Computed values

DFT-r2SCAN gives Hg at the Zn position (Hg_Zn) (site 3 of 3) in Zn7Al (space group P-6m2, hexagonal) (1/21 substitution) (remark: doubtful: the k-mesh, or the interpolation on it, may be too coarse) a lattice constant a of 5.130 Å, a lattice constant c of 5.542 Å, a mean distance from the doped site to its 12 nearest neighbours of 2.986 Å and a change in volume per atom of 7.966 %.
DFT-r2SCAN predicts that ZrRu3C (space group Pm-3m, cubic) has a lattice constant a of 4.072 Å.
DFT-r2SCAN gives Ca2Pt4Zn3Sn (space group P-4m2) a lattice constant a of 4.234 Å and a lattice constant c of 10.77 Å.
DFT-r2SCAN gives Nb at the Ni position (Nb_Ni) in L12 trinickel aluminide (1/24 substitution) a lattice constant a of 3.556 Å, a mean distance from the doped site to its 12 nearest neighbours of 2.577 Å and a change in volume per atom of 2.538 %.
DFT-r2SCAN gives PbSn2SSe2 (space group I4/mmm, tetragonal) a lattice constant a of 4.242 Å and a lattice constant c of 18.00 Å.
DFT-r2SCAN predicts that Pt at the Au position (Pt_Au) in NiAu2 (space group I4/mmm, tetragonal) (1/18 substitution) has a lattice constant a of 2.873 Å, a lattice constant c of 11.01 Å, a mean distance from the doped site to its 12 nearest neighbours of 2.798 Å and a change in volume per atom of 0.041 %.
DFT-PBEsol gives In3AsSb2 (space group Cm, monoclinic) a lattice constant a of 6.119 Å, a lattice constant b of 5.853 Å and a lattice constant c of 17.38 Å.
DFT-r2SCAN predicts that GeSi5 (space group R3) has a lattice constant a of 6.677 Å and a lattice constant c of 19.14 Å.
DFT-r2SCAN predicts that Cd at the Sn position (Cd_Sn) in PdAuSn4 (space group P4/mmm, tetragonal) (Cd doping level: 12.5%) has a lattice constant a of 4.627 Å, a lattice constant c of 6.582 Å, a mean distance from the doped site to its 10 nearest neighbours of 3.103 Å and a change in volume per atom of -1.872 %.
DFT-r2SCAN gives W at the vanadium position (W_V) in NaCaVO4 (space group Cmcm, orthorhombic) (1/4 substitution) a lattice constant a of 5.942 Å, a lattice constant b of 9.336 Å, a lattice constant c of 7.139 Å, a mean distance from the doped site to its 4 nearest neighbours of 1.779 Å and a change in volume per atom of 2.211 %.
DFT-r2SCAN predicts that IrCo4Al5 (space group P4/mmm, tetragonal) has a lattice constant a of 2.870 Å, a lattice constant c of 14.25 Å, a density of 7.964 g/cm³, a mean distance to the nearest neighbour of 2.469 Å and a shortest distance between two atoms of 2.455 Å.
DFT-r2SCAN predicts that Si substituting for Ge in Ca2PtGe3 (space group P6/mmm) (1 in 12) has a lattice constant a of 8.433 Å, a lattice constant c of 4.228 Å, a mean distance from the doped site to its 3 nearest neighbours of 2.377 Å and a change in volume per atom of -0.465 %.
DFT-HSE06 gives N at the O position (N_O) (site 2 of 4) in Ba2Sc2O5 (space group C2/c, monoclinic) (1/20 substitution) a lattice constant a of 9.492 Å, a lattice constant b of 8.364 Å, a lattice constant c of 8.089 Å, a mean distance from the doped site to its 2 nearest neighbours of 2.178 Å and a change in volume per atom of 0.802 %.
DFT-r2SCAN gives Mn at the Cu position (Mn_Cu) in Ru2NiCu (space group P4/mmm, tetragonal) (1/9 substitution) a lattice constant a of 2.579 Å, a lattice constant c of 7.480 Å, a mean distance from the doped site to its 12 nearest neighbours of 2.636 Å and a change in volume per atom of 0.490 %.
HSE06+D3 gives In2Ga4Te5Se (space group Cm, monoclinic) a lattice constant a of 17.86 Å, a lattice constant b of 4.110 Å, a lattice constant c of 10.67 Å, a density of 5.361 g/cm³, a mean distance to the nearest neighbour of 2.607 Å and a β of the conventional cell of 104.2 °.
DFT-r2SCAN gives In substituting for Pd (12-fold site) in PdNi2Ge2 (space group P1) (1 in 6) a lattice constant a of 3.703 Å, a lattice constant b of 5.289 Å, a lattice constant c of 7.005 Å, a mean distance from the doped site to its 12 nearest neighbours of 2.813 Å and a change in volume per atom of 2.182 %.
DFT-r2SCAN gives RbCuFCl2 (space group I4/mcm, tetragonal) a lattice constant a of 7.434 Å, a lattice constant c of 7.798 Å, a density of 3.682 g/cm³, a mean distance to the nearest neighbour of 2.329 Å and a shortest distance between two atoms of 1.950 Å.
DFT-r2SCAN predicts that Ca2Mg5As3N2 (space group I4/mmm, tetragonal) has a lattice constant a of 4.222 Å and a lattice constant c of 23.56 Å.
DFT-r2SCAN predicts that Se at the Br position (Se_Br) in Rb2PdI2Br4 (space group I4/mmm, tetragonal) (1/16 substitution) has a lattice constant a of 8.347 Å, a lattice constant c of 9.003 Å, a mean distance from the doped site to its nearest neighbour of 2.438 Å and a change in volume per atom of -0.558 %.
DFT-r2SCAN predicts that Fe at the Ru position (Fe_Ru) in Ba3CaRu2O9 (space group P-3m1, trigonal) (Fe doping level: 25%) has a lattice constant a of 5.779 Å, a lattice constant c of 7.133 Å, a mean distance from the doped site to its 6 nearest neighbours of 1.896 Å and a change in volume per atom of -0.110 %.
DFT-PBEsol predicts that N at the O position (N_O) (site 1 of 2) in La2PbTiO6 (space group R3, rhombohedral) (1/24 substitution) has a lattice constant a of 5.898 Å, a lattice constant c of 14.90 Å, a mean distance from the doped site to its nearest neighbour of 2.000 Å and a change in volume per atom of -1.548 %.
DFT-r2SCAN predicts that Sn at the P position (Sn_P) in BSi2P (space group I-42d, tetragonal) (1/16 substitution) has a lattice constant a of 4.981 Å, a lattice constant c of 9.935 Å, a mean distance from the doped site to its 4 nearest neighbours of 2.474 Å and a change in volume per atom of 1.343 %.
DFT-r2SCAN predicts that Ni at the Co position (Ni_Co) in CoGa2 (space group Fddd, orthorhombic) (1/12 substitution) has a lattice constant a of 4.729 Å, a lattice constant b of 8.785 Å, a lattice constant c of 16.21 Å, a mean distance from the doped site to its 10 nearest neighbours of 2.487 Å and a change in volume per atom of -0.016 %.
DFT-r2SCAN predicts that tetragonal yttrium disilicide has a lattice constant a of 3.977 Å, a lattice constant c of 14.55 Å, a density of 4.187 g/cm³, a mean distance to the nearest neighbour of 2.582 Å and a shortest distance between two atoms of 2.345 Å. Experiment gives it a = 4.04, c = 13.42 Å (alpha-ThSi2 type) and a density of 4.39 g/cm³ (tetragonal, theoretical density).
DFT-r2SCAN predicts that vanadium at the Mn position in Cu2Sb-type manganese aluminum germanide (space group P4/nmm, tetragonal) (1/8 substitution) has a lattice constant a of 3.878 Å, a lattice constant c of 5.991 Å, a mean distance from the doped site to its 12 nearest neighbours of 2.665 Å and a change in volume per atom of 1.217 %.
r2SCAN+D3(BJ) gives S at the Cl position (S_Cl) in ordered ZrBr1.5Cl1.5 (space group P-62m, hexagonal) (1/9 substitution) (remark: doubtful: the cells may differ in a second way, such as a distortion that only some of them made, so their differences needn't come from the stated change) a lattice constant a of 6.622 Å, a lattice constant c of 6.153 Å, a mean distance from the doped site to its 2 nearest neighbours of 2.429 Å and a change in volume per atom of -0.454 %.
DFT-r2SCAN predicts that VCrMnSi (space group F-43m) (remark: doubtful) has a lattice constant a of 5.730 Å, a density of 6.566 g/cm³, a mean distance to the nearest neighbour of 2.481 Å and a shortest distance between two atoms of 2.481 Å.
DFT-r2SCAN gives Cu5In (space group Cmmm, orthorhombic) a lattice constant a of 3.833 Å, a lattice constant b of 10.63 Å and a lattice constant c of 3.834 Å.
DFT-r2SCAN gives VFe4AlSi2 (space group R-3m) a lattice constant a of 3.922 Å and a lattice constant c of 19.25 Å.
DFT-r2SCAN predicts that Sc2Pd3Au4 (space group C2/m, monoclinic) has a lattice constant a of 9.275 Å, a lattice constant b of 4.084 Å, a lattice constant c of 8.580 Å, a density of 13.04 g/cm³, a mean distance to the nearest neighbour of 2.825 Å and a β of the conventional cell of 110.2 °.
DFT-r2SCAN gives Pt3Li (space group R-3m, rhombohedral) a lattice constant a of 5.442 Å, a lattice constant c of 6.679 Å, a density of 17.22 g/cm³, a mean distance to the nearest neighbour of 2.721 Å and a mean distance from Li to its 12 nearest neighbours of 2.723 Å.
DFT-r2SCAN predicts that As substituting for Ge (site 1 of 3) in SiGe (space group P-6m2) (1 in 24) has a lattice constant a of 3.908 Å, a lattice constant c of 19.36 Å, a mean distance from the doped site to its 4 nearest neighbours of 2.468 Å and a change in volume per atom of 0.140 %.